Crystal, System, Theory, Remark, ¹⁷⁷Hf isotropic hyperfine parameter a_iso [MHz], ¹⁷⁷Hf anisotropic hyperfine parameter b (A∥ = a + 2b) [MHz]
baddeleyite-type HfO2, "Te atom occupying an O lattice site (Te_O), charge +1, spin 1/2, on the O site with 3 Hf at a mean 2.08 Å, about C1 symmetry, nucleus: Hf with 6 O at 2.02 to 2.29 Å and 1 Te at 2.68 Å, 2.68 Å from the atom with the most spin", r²SCAN on HSE06 geometries, this charge is never the stable one; the isotropic part lacks core polarization, 96.2, 11.8